{"formula": "hydroxylated α-cristobalite SiO2(101) (single silanols, 4.9 OH/nm²)", "case": "N atom (in CuH3N2; bonded to H, N and Cu) of the adsorbed product of the step O-Cu(hfac)* + N2H4 → O-Cu(NHNH2)* + Hhfac (earlier: Cu(hfac)2 binds at O-H and loses hfac as Hhfac), coverage 0.61 per nm²", "xc": "r²SCAN ΔSCF on r²SCAN+rVV10 geometries", "remark": "not checked against measurements; the product may have lower forms; about the mean of a spin-split line", "initial-state part of the N 1s shift (relative to N bonded to 2 H and N in gaseous N2H4) [eV]": 2.10}